First-principles data

| Compound | Case | Method | Remark | Binding energy (positive if bound) relative to interstitial H 3.9 Å into the amorphous SiO2 (Fermi level at the VBM of GaN) [eV] |
|---|---|---|---|---|
| O vacancy with added H near the interface of SiO2 on the polar faces of GaN | 0.7 Å into the amorphous SiO2 from interface 1, the Ga face, (0001), of GaN against SiO2 | r2SCAN | one site in one model; the passivant doesn't stay bonded at the defect; not checked against measurements | -1.35 |